formula & space group & case & method & remark & result \\
\hline
Au$_2$Ag$_3$ & Immm, No. 71 & (001) surface, 7.2 Å slab & PBEsol & - & calculated VBM–CBM gap 0.0 eV \\
CePd₂Al₈ & C2/m & - & PBEsol & - & average bond length from Al to its 7 closest atoms 2.700 Å \\
In$_5$AlAs$_2$Sb$_4$ & Pm, No. 6 & Sn$_{In}$ (site 1 of 5), 1 in every 10 substituted & HSE06 & doubtful: it includes the strain energy of another functional's geometry & substitutional energy 1.1 eV \\
Co$_3$Pd & P4/mmm, No. 123 & V$_{Pd}^{×}$, 32-atom supercell & r2SCAN+rVV10 & - & density of states within about 0.4 eV of the Fermi energy 0.801 states/eV per atom; spin polarization near the Fermi level -66.01 %; total spin magnetic moment of the cell 48.22 μB; highest spin moment of any atom 2.095 μB \\
Si$_2$Se & P2$_1$/m, No. 11 & - & r2SCAN+rVV10 & - & Hill-averaged shear modulus G$_H$ 27.00 GPa; Hill Young's modulus E$_H$ 66.10 GPa; polycrystalline Poisson's ratio ν (Hill average) 0.224 \\
In$_3$Ga$_2$P$_5$ & Imm2, No. 44 & (010) surface, 10.1 Å slab & r2SCAN+D3(BJ)-ATM & - & IP 5.2 eV \\
K$_3$ScF$_6$ & C2/m, No. 12 & - & HSE06 & doubtful & hole eff. mass (directional harmonic avg.) 7.314 m₀ \\
Sc$_4$Y$_4$As$_4$Bi$_3$Sb & R3m, No. 160 & - & PET-OMat-S (machine-learned potential) & - & volume 26 Å³ per atom \\
La$_4$SiGeBr$_4$ & P2/m, No. 10 & - & MACE-MPA-0+D3(BJ) (machine-learned potential) & - & ΔH$_f$ -1.6 eV atom⁻¹ \\
MgPdGa & P$\bar{6}$2m, No. 189 & (10$\bar{1}$0) surface, 8.5 Å slab & vdW-DF-cx & doubtful: it includes the strain energy of another functional's geometry & E$_{surf}$ 1.4 J/m2 \\
In5NP2As2 & Cm & - & r2SCAN & - & ΔH$_f$ -0.2 eV atom⁻¹ \\
CaMnFeSi$_2$ & I$\bar{4}$m2, No. 119 & (100) surface, 3.8 Å slab & BLYP & doubtful & magnetization M 1.0 μB per atom \\